{"formula": "TaFe₂B₄", "sg": "Immm", "xc": "PBEsol", "cell length a [Å]": 2.986, "b-axis lattice constant [Å]": 3.142, "c-axis length [Å]": 12.50, "theoretical density [g cm⁻³]": 9.512, "mean nearest-neighbor separation [Å]": 1.932}
{"formula": "Zr3IrCu2Al3", "sg": "P-62m", "case": "at 12 GPa", "xc": "r2SCAN", "cell length a [Å]": 6.396, "c-axis length [Å]": 3.983, "theoretical density [g cm⁻³]": 7.929, "mean nearest-neighbor separation [Å]": 2.552, "mean distance between the zirconium site and the 15 closest atoms [Å]": 3.009}
{"formula": "LiVTe2", "sg": "P63/mmc", "xc": "r2SCAN", "cell length a [Å]": 3.710, "c-axis length [Å]": 14.55, "theoretical density [g cm⁻³]": 5.995, "mean nearest-neighbor separation [Å]": 2.765}
{"formula": "MgTaPtAu", "sg": "P4mm", "xc": "r2SCAN", "cell length a [Å]": 2.920, "c-axis length [Å]": 7.771, "theoretical density [g cm⁻³]": 14.97, "mean nearest-neighbor separation [Å]": 2.802}
{"formula": "GeHfO₃", "sg": "Pm3̄m", "case": "at 3 GPa", "xc": "HSE06", "cell length a [Å]": 4.054, "theoretical density [g cm⁻³]": 7.456, "mean nearest-neighbor separation [Å]": 2.195, "minimum distance from Ge to its nearest neighbors [Å]": 2.867, "longest Ge–X distance (X = first-shell neighbor) [Å]": 2.867, "change in cell volume [%]": -1.588}
{"formula": "ZrTeS2", "sg": "Pm", "case": "+1% biaxial strain in the (001) plane", "xc": "r2SCAN+D3(BJ)", "cell length a [Å]": 5.538, "b-axis lattice constant [Å]": 3.796, "c-axis length [Å]": 9.331, "theoretical density [g cm⁻³]": 4.827, "mean nearest-neighbor separation [Å]": 2.478, "minimum distance from S to its nearest neighbors [Å]": 2.060}
{"formula": "Sn2Si4GeC", "sg": "Pm", "xc": "r2SCAN", "cell length a [Å]": 6.726, "b-axis lattice constant [Å]": 3.900, "c-axis length [Å]": 6.793, "theoretical density [g cm⁻³]": 4.316, "mean nearest-neighbor separation [Å]": 2.205, "β (conventional cell) [°]": 110.3}
{"formula": "C₁₂H₁₆CdN₂O₈", "sg": "C2/m", "case": "at 3 GPa", "xc": "r2SCAN+D3(BJ)", "cell length a [Å]": 13.61, "b-axis lattice constant [Å]": 6.319, "c-axis length [Å]": 8.437, "theoretical density [g cm⁻³]": 2.180, "mean nearest-neighbor separation [Å]": 1.137, "minimum distance from C to its nearest neighbors [Å]": 1.078}